Computed values

Formula & Symmetry & System & Functional & Result \\
\hline
AsPSb$_{2}$Zr$_{4}$ & #164 & - & r2SCAN & resistivity at 300 K (a) 32 μΩ cm; resistivity at 300 K (c) 48 μΩ cm \\
AlAsSSi & #156 & at 300 K & r2SCAN+rVV10 & lattice thermal conductivity within one 100 nm grain (a) 19 W/(m K); lattice thermal conductivity within one 100 nm grain (b) 19 W/(m K); lattice thermal conductivity within one 100 nm grain (c) 1.1 W/(m K) \\
NiGe3P4 & I-42m & at 300 K & r2SCAN & lattice thermal conductivity 50 W/(m K); isotopically pure lattice thermal conductivity 56 W/(m K); lattice thermal conductivity in 100 nm grains 16 W/(m K); lattice thermal diffusivity 26 mm²/s; isochoric heat capacity 1.91 MJ/(m³ K); heat capacity weighted anharmonic linewidth percent of frequency 0.50 \\
Li$_{2}$O$_{6}$TeW & #14 & - & r2SCAN & hole Frohlich coupling 4.04; hole polaron binding 260 meV; mean longitudinal polar phonon 61 meV \\